Simulation summary

1. InSbSeTe2 in R3m: PET-OMAD-S+D3(BJ) (machine-learned potential) (remark: without LO-TO splitting) top zone-centre optical mode 177 cm^-1
2. Ga$_2$CO in P3m1, No. 156: MACE-MPA-0 (machine-learned potential) (remark: without LO-TO splitting) top zone-centre optical mode 572 cm^-1
3. Li3Ga2AlO6 in C2/m: MACE-MPA-0 (machine-learned potential) (remark: without LO-TO splitting) top zone-centre optical mode 650 cm^-1
4. Al$_4$N$_3$F$_3$ in C2, No. 5: GGA-PBEsol (remark: without LO-TO splitting) top zone-centre optical mode 827 cm^-1
5. beta-Sn$_3$N$_4$: PET-OMat-S (machine-learned potential) (remark: without LO-TO splitting) top zone-centre optical mode 734 cm^-1
6. Pt$_2$HfSe$_5$Te in Cm, No. 8: GGA-PBEsol (remark: without LO-TO splitting) top zone-centre optical mode 248 cm^-1
7. PtZnSn2 in P-3m1: GGA-PBE (remark: without LO-TO splitting) top zone-centre optical mode 205 cm^-1
8. CdZrN2 in R-3m: GGA-PBEsol (remark: without LO-TO splitting) top zone-centre optical mode 586 cm^-1